Simulation summary

Q: What does r²SCAN+rVV10 give for the etch step (*N)2(*NH)SiF + H2S(g) → (*N)2SiF(SH)···*NH2 (H2S adding across the Si-N back bond (to *NH)) on β-Si₃N₄(0001) with 6.0 × 10¹⁴ NH₂/cm² and 6.0 × 10¹⁴ NH/cm² (1.50 nm² cell)?
A: The equilibrium length of the product's new Si-S bond is 2.40 angstrom and the equilibrium length of the product's new N-H bond is 1.05 angstrom.

Task: estimate the r²SCAN+rVV10 result for the etch step (*O)3SiF + H2S(g) → (*O)2SiF(SH) + *OH (H2S breaking the Si-O back bond) on α-cristobalite SiO2(101) with 4.9 single silanols per nm² (1.63 nm² cell).
Answer: equilibrium length of the product's new Si-S bond 2.14 angstrom and equilibrium length of the product's new O-H bond 0.97 angstrom